Simulation summary

| Compound | System | Method | Remark | Core-level Al 2p3/2 binding energy (from the vacuum level of the adsorbate-free surface, calibrated to one measured line) [eV] |
|---|---|---|---|---|
| bare α-Al2O3(0001) | surface Al atom (bonded to 3 O, and to Ru of the adsorbate; 0.5 Å above the adsorbate-free surface's top heavy atom) beside intact adsorbed RuCp2, coverage 0.73 per nm² | PBEsol ΔSCF on r2SCAN+rVV10 geometries | its lab check passed, but had no case like this; its calibration, in a metal, may not carry over | 78.15 |